{"compound": "HfRhPtSi", "space_group": "I-4m2, No. 119", "system": "at the lattice parameters of HfRhPtAl", "method": "HSE06", "N(E) within ~0.2 eV of EF [states/eV per atom]": 0.862, "Fermi-surface average of vF [10⁵ m/s]": 2.550}
{"compound": "Cd₂SeTe", "space_group": "Pmmn, No. 59", "method": "SCAN", "N(E) within ~0.2 eV of EF [states/eV per atom]": 0.068}
{"compound": "ScNiGe", "space_group": "P-62m, No. 189", "method": "HISS", "N(E) within ~0.2 eV of EF [states/eV per atom]": 0.426}
{"compound": "VSe₄", "space_group": "P4/mcc, No. 124", "method": "PBEsol", "N(E) within ~0.2 eV of EF [states/eV per atom]": 0.315, "Hill-averaged shear modulus GH [GPa]": 34.58, "E_Hill [GPa]": 86.23, "elastic stiffness constant C11 [GPa]": 127.2, "elastic stiffness constant C12 [GPa]": 28.57, "elastic stiffness constant C13 [GPa]": 17.87}